W3Al8 [#12] by DFT (r2SCAN) => average volume of tungsten atoms by Bader partitioning 32.3 Å3, average volume of aluminum atoms by Bader partitioning 8.4 Å3
ZrVB2 [#38] by DFT (r2SCAN) => average volume of zirconium atoms by Bader partitioning 13.0 Å3, average volume of vanadium atoms by Bader partitioning 11.2 Å3, average volume of boron atoms by Bader partitioning 10.7 Å3
Pd7Pt5 [C2/m] by DFT (r2SCAN) => average volume of palladium atoms by Bader partitioning 14.3 Å3, average volume of platinum atoms by Bader partitioning 16.4 Å3
IrAl3 [#136] by DFT (r2SCAN) => average volume of iridium atoms by Bader partitioning 41.0 Å3, average volume of aluminum atoms by Bader partitioning 9.2 Å3